Compound; Symmetry; Case; Functional; Theoretical E_gap [eV]
CrS4Ta; P-6m2; +3% (0001) biaxial strain; DFT (LDA); 0.0